First-principles data

We ran r²SCAN on Ag substituting for Ta in TaTe4 [C2/c] (1 in 6) and found that its cell length a is 9.693 Å, its lattice parameter b is 9.490 Å, its lattice constant c is 7.224 Å, its average distance from the dopant site to its 8 nearest neighbors is 3.210 Å and its lattice volume change on a per-atom basis is 8.435 %. We ran r2SCAN+D3(BJ) on Pt4S4Se3Te [Pm] and found that its cell length a is 6.378 Å, its lattice parameter b is 3.683 Å and its lattice constant c is 10.23 Å. We ran r²SCAN on ordered In0.75Ga0.25As0.75Sb0.25 [Pm] and found that its cell length a is 7.504 Å, its lattice parameter b is 4.309 Å and its lattice constant c is 7.520 Å. When Nb2VCr [Cmmm] is calculated with GGA-PBEsol, the cell length a is 4.341 Å, the lattice parameter b is 4.387 Å, the lattice constant c is 6.220 Å, the crystal density is 8.096 g/cc, the avg. NN distance r_NN is 2.659 Å and the average distance d_avg from V to the 8 nearest atoms is 2.702 Å. When Pt substituting for Li (site 3 of 3) in Li3TaO4 [P2/c] (1 in 12) is calculated with GGA-PBEsol, the cell length a is 5.197 Å, the lattice parameter b is 6.172 Å, the lattice constant c is 5.109 Å, the average distance from the dopant site to its 6 nearest neighbors is 2.352 Å and the lattice volume change on a per-atom basis is 5.153 %. When HfZrAl4 [F-43m] is calculated with r²SCAN, the cell length a is 7.467 Å. We ran r²SCAN on a gallium-on-aluminum substitution (site 3 of 4) in In3Al4AsSb6 [Cm] (site fraction 1/12) and found that its cell length a is 7.679 Å, its lattice parameter b is 4.432 Å, its lattice constant c is 25.50 Å, its average distance from the dopant site to its 4 nearest neighbors is 2.682 Å and its lattice volume change on a per-atom basis is -0.148 %. We ran r²SCAN on cerium at a substitutional site in Nb (niobium) [Im-3m] (site fraction 1/32) and found that its cell length a is 3.313 Å, its average distance from the dopant site to its 8 nearest neighbors is 2.901 Å and its lattice volume change on a per-atom basis is 0.741 %.